## CaMgSbI [R3̄m], 2D sheet, 2 layers
rMS-RPBEl results
calculated E_gap: 1.7 eV

## Ta₂Ru₃Al [P4/mmm], (101) surface, 11.8 Å film
r²SCAN+SOC results
remark: doubtful: it includes the strain energy of another functional's geometry
specific surface energy: 3.0 J/m^2

## La4Te7 [Cmm2], I substituting for Te (5-fold site), 1 in 21
DFT-r2SCAN results
near-Fermi-level density of states (DOS, window half-width ≈ 0.4 eV): 0.170 states/eV per atom

## CoPt₂Cu [P4/mmm]
PET-OMat-S (machine-learned potential) results
softest optical mode frequency at q = 0 (negative if unstable): 78.76 1/cm